{"formula": "Nb₄GePN₂", "sg": "P6̄m2, no. 187", "xc": "WC", "formation enthalpy [eV atom⁻¹]": -0.9}
{"formula": "LiHg₂BSe₄", "sg": "I4̄, no. 82", "case": "-3% equibiaxial strain in (001)", "xc": "DFT-r2SCAN", "average volume per atom [Å³/atom]": 22}
{"formula": "Ti₂WSi₆", "sg": "C222, no. 21", "xc": "SCAN+rVV10", "remark": "doubtful: it includes the strain energy of another functional's geometry", "formation enthalpy [eV atom⁻¹]": -0.5}
{"formula": "W3Mo5", "sg": "P4/mmm", "xc": "r2SCAN-L", "theoretical energy gap [eV]": 0.0}